optB88-vdW//rev-vdW-DF2 gives CH3NH(ads) → CH3(ads) + NH(ads) on Mo3Si(110) with Si termination (remark: not checked against measurements) a reaction energy with each species adsorbed separately of -0.22 eV.

B2GP-PLYP-D3(BJ)//ωB97X-D3(BJ) predicts that gaseous Zr(NH2) (name: amidozirconium) (remark: not checked against measurements; a ground state's spin is unsure; spin-contaminated; not a one-electron transition, so may not be a spectrum's first strong band) has a vertical electron affinity (VEA) of 0.33 eV.

rev-vdW-DF2 gives Sn(NMe2)4 adsorbed on Mo(110), with half a layer of O in threefold hollows (2×1) (coverage 0.89 per nm², intact) a shortest adsorbate–surface N–Mo distance of 2.32 angstrom.

rev-vdW-DF2 with HSE06 band edges predicts that a rhodium atom occupying a carbon lattice site (Rh_C) in 3C-SiC [F-43m] (μi = μi(pure element) for every species) (remark: not converged with the cell's size; not checked against measurements) has a formation energy ΔEf with the Fermi level at the center of the bandgap of 3.07 eV and a defect charge state q (EF at midgap) of 1 e.

harmonic transition-state theory on optB88-vdW//rev-vdW-DF2 gives the elementary step Al(N(CH3)2)2* + TaCl5* → Al(N(CH3)2)2Cl* + TaCl4* over Al3Ta(110) with Al termination (remark: the same calculation in rev-vdW-DF2 missed its lab check on barriers; a lower minimum lies just before the saddle) a log10 k_fwd (s⁻¹ per site, unit coverages) at 200 °C of 12.1, a log10 k_fwd (s⁻¹ per site, unit coverages) at 300 °C of 12.1 and a log10 k_fwd (s⁻¹ per site, unit coverages) at 400 °C of 12.0.

DFT-r2SCAN predicts that an O atom (neighbours Zn at 1.95 Å (which has 4 O), In at 2.27 Å (4 O), In at 2.30 Å (6 O), In at 2.35 Å (6 O); 3.31 Å from the defect) at an O vacancy (charge +1; the missing O was bonded to 2 In and 1 Ga; nearest metals In at 2.0 Å, In at 2.1 Å, Ga at 2.8 Å, Zn at 3.7 Å and Ga at 3.8 Å) in amorphous In-Ga-Zn-O (In:Ga:Zn = 2:1:1) (remark: not checked against measurements; a learned potential made the glass; this form is never the stable one in HSE06) has an A_iso(¹⁷O) of -40.1 MHz, a ¹⁷O hyperfine coupling Axx (smallest-magnitude principal value) of -29.9 MHz, a principal value of A(¹⁷O) with the second-largest magnitude of -30.1 MHz and a ¹⁷O hyperfine principal value (largest in magnitude) of -60.2 MHz.

ωB97X-D3(BJ) gives gaseous FeOCl2⁻ (sextet, anion of: dichlorooxoiron) a ZPE of 0.120 eV.

LAK on r2SCAN geometries gives an O atom (neighbours Ga at 1.87 Å (which has 3 O), In at 2.09 Å (5 O), In at 2.13 Å (6 O); 2.33 Å from the defect) at an O vacancy (charge +1; the missing O was bonded to 2 In and 1 Ga; nearest metals Ga at 1.3 Å, In at 2.3 Å, In at 3.0 Å, Zn at 3.1 Å and Zn at 3.6 Å) in melt-quenched amorphous InGaZnO4 (quench rate 270 K/ps) (remark: a learned potential made the glass; it may ionize in a larger cell; this form is never the stable one in HSE06) a Ns↑ − Ns↓ in the atom's PAW sphere of 0.007 electrons and a l = 1 projected spin population in the atom's PAW augmentation sphere of 0.040 electrons.

DFT-HSE06 predicts that polar orthorhombic (Pca21) ZrO2 with Fe on 12.5% of the cation sites and compensating vacancies on 3.12% of the O sites (0 GPa, Zr28Fe4O62 quasirandom supercell, single configuration, single domain, 1-axis on the long axis, 3-axis on the polarization vector as defined from cubic fluorite) (remark: not checked against measurements; the polar phase is strongly distorted) has a piezoelectric charge coefficient (d33) of -1.8 pm/V, a piezoelectric charge coefficient (d31) of -3.6 pm/V, a piezoelectric charge coefficient (d32) of -3.1 pm/V, a piezoelectric charge coefficient (d15) of -3.4 pm/V, a piezoelectric charge coefficient (d24) of 8.1 pm/V and a piezoelectric strain coefficient d33,f of a laterally clamped film, along c of -3.66 pm/V.

HSE06-D3(BJ)//r2SCAN+rVV10 gives the etch step (*Ge)(*GeH)(*Si)SiH + H2O(g) → (*Ge)(*Si)SiH(OH) + *GeH2 (H2O breaking the Si-Ge dimer bond) on Si0.5Ge0.5(100) (2×1) reconstruction with one H on each atom of the dimers (Si site, starting bonds (Å): H 1.49, Si 2.36, Ge 2.40, Ge 2.45, cell 1.22 nm²) (remark: r2SCAN+rVV10 missed its lab check on barriers; one random arrangement of the alloy) a ΔE‡ relative to the adsorbed state of 1.16 eV, a transition state energy with respect to the separated reactants of 1.00 eV, a reverse activation barrier, Ea,rev of 1.62 eV and a largest cumulative energy rise between any state and a later one on the reaction pathway of 1.16 eV.

DFT-r2SCAN predicts that polar orthorhombic (Pca21) HfO2 with Ca on 3.12% of the cation sites and Nb on 6.25% of the cation sites (stress-free, one quasi-random Hf29Nb2CaO64 cell, single domain, axis 1 the long one and 3 along the polarization as counted from fluorite) (remark: not checked against measurements) has a piezoelectric charge coefficient (d33) of -1.4 pm/V, a piezoelectric charge coefficient (d31) of -4.5 pm/V, a piezoelectric charge coefficient (d32) of -1.8 pm/V, a piezoelectric charge coefficient (d15) of -3.3 pm/V, a piezoelectric charge coefficient (d24) of 7.4 pm/V and a piezoelectric strain coefficient d33,f of a laterally clamped film, along c of -3.18 pm/V.

LAK on r2SCAN geometries predicts that a Ga atom (bonded to 4 O; 3.51 Å from the defect) at interstitial H (charge +1; as a hydroxyl; nearest metals Zn at 2.3 Å, Ga at 2.4 Å, Ga at 2.7 Å, Zn at 2.8 Å and Zn at 3.2 Å) in amorphous In-Ga-Zn-O (In:Ga:Zn = 1:1:4) (remark: such values missed their lab check; a learned potential made the glass; includes a lasting rearrangement of the glass) has a gallium-71 quadrupolar coupling C_Q of -13.6 MHz.